- amorphous Ga-Zn oxide (Ga:Zn = 2:1), Ga atom (bonded to 4 O; 3.40 Å from the defect) at an O vacancy holding one H (charge +1; as H on metal; the missing O was bonded to 2 Ga and 1 Zn; nearest metals Zn at 1.7 Å, Ga at 1.8 Å, Ga at 3.1 Å, Ga at 3.3 Å and Ga at 3.3 Å): LAK on r2SCAN geometries (remark: such values missed their lab check; a learned potential made the glass; the sign means little, as η is near 1) ⁷¹Ga quadrupole coupling C_Q (eQV_zz/h) 16.1 MHz
- a-GaZnO (Ga:Zn = 5:1), Ga atom (bonded to 4 O at 1.86 to 1.91 Å), defect-free, quenched sample 6: HSE06 on r2SCAN geometries (remark: such values missed their lab check; a learned potential made the glass; the sign means little, as η is near 1) ⁷¹Ga quadrupole coupling C_Q (eQV_zz/h) -18.2 MHz